Within MN15-L, BeAgVO4 (beryllium silver vanadium oxide) (I-4, #82) (remark: doubtful) is found to have a mean electron effective mass of 1.98 m_e.
Within PBEsol, In3Al3P5As (P3m1) is found to have a hole mass (harmonic mean over directions) of 0.257 m_e, a shear modulus (Hill average) of 35.83 GPa, a Young's modulus (Hill average) of 92.43 GPa, an elastic constant C11 of 124.3 GPa and an elastic constant C12 of 52.07 GPa.